When ordered Rb0.25Cs0.75Br0.25I0.25Cl0.5 (space group No. 123) is calculated with r²SCAN (remark: doubtful: it includes the strain energy of another functional's geometry), the ΔEf is -2.06 eV atom⁻¹.
When Mo1 Se4 Ti1 (space group No. 187) is calculated with rev-vdW-DF2, the ΔEf is -0.84 eV atom⁻¹.
We ran PBEsol on I2 K5 N1 (space group No. 123) (remark: doubtful: it includes the strain energy of another functional's geometry) and found that its ΔEf is -0.54 eV atom⁻¹.
We ran PBE on Co1 Mn1 O6 Ti2 (space group No. 146) (remark: doubtful: it includes the strain energy of another functional's geometry) and found that its ΔEf is -2.19 eV atom⁻¹.
When TiSb (space group P63/mmc) is calculated with PBE, the ΔEf is -0.42 eV atom⁻¹.
We ran MS2 on Al2 As2 Ga1 P1 (space group No. 44) (remark: doubtful: it includes the strain energy of another functional's geometry) and found that its ΔEf is -0.54 eV atom⁻¹.
We ran PBE+D2 on SbB5N6 (space group Amm2) (remark: doubtful: it includes the strain energy of another functional's geometry) and found that its ΔEf is -0.34 eV atom⁻¹.
When Sn6GeSi3 (space group Cm) is calculated with LAK (remark: doubtful: it includes the strain energy of another functional's geometry), the ΔEf is 0.17 eV atom⁻¹.
We ran PET-OMAD-S (machine-learned potential) on HgBeS2 (space group P4/mmm) and found that its ΔEf is -0.07 eV atom⁻¹.
We ran TPSS on Mg2ZrTiO6 (space group Pmm2) (remark: doubtful: it includes the strain energy of another functional's geometry) and found that its ΔEf is -2.80 eV atom⁻¹.
We ran PBE+D3(BJ) on As1 B1 In1 N1 (space group No. 8) and found that its ΔEf is 0.40 eV atom⁻¹.
When Bi1 Ge2 Sb1 Se5 (space group No. 160) is calculated with SevenNet-l3i5 (machine-learned potential) (remark: doubtful: it includes the strain energy of another functional's geometry), the ΔEf is -0.26 eV atom⁻¹.
When ordered Cd0.75Zn0.25F2 (space group No. 65) is calculated with PBEsol, the ΔEf is -2.17 eV atom⁻¹.
When GeSi5 (space group I-4m2) is calculated with PET-MAD-S 1.6 (machine-learned potential), the ΔEf is 0.00 eV atom⁻¹.
When Bi1 Cu1 S2 (space group No. 156) is calculated with PBEsol, the ΔEf is -0.13 eV atom⁻¹. In experiments on Bi1 Cu1 S2 (Pnma), the formation enthalpy is -138.2 kJ/mol (298 K, EMF).
When Br4 Mg1 Sr1 (space group No. 123) is calculated with PET-MAD-S 1.6 (machine-learned potential), the ΔEf is -1.96 eV atom⁻¹.